zincblende indium(III) phosphide, In-on-P antisite defect (InP), charge -1, spin 1/2, about Cs symmetry, nucleus: P with 4 In at 2.56 to 2.57 Å, 4.26 Å from the atom with the most spin, mean of 2 alike by r2SCAN on HSE06 geometries (remark: the isotropic part lacks core polarization) -> ³¹P Fermi contact hyperfine constant 92.6 MHz, anisotropic part of the ³¹P hyperfine tensor, (A∥ − a_iso)/2 20.4 MHz
cubic gallium(III) phosphide, O–Zn defect pair (OP–ZnGa), charge -1, spin 1/2, about Cs symmetry, nucleus: P with 4 Ga at 2.35 to 2.39 Å, 2.39 Å from the atom with the most spin by PBEsol on HSE06 geometries (remark: this charge is never the stable one; the isotropic part lacks core polarization; in a test radical the isotropic part was over 25% off the all-electron value) -> ³¹P Fermi contact hyperfine constant 62.2 MHz, anisotropic part of the ³¹P hyperfine tensor, (A∥ − a_iso)/2 13.1 MHz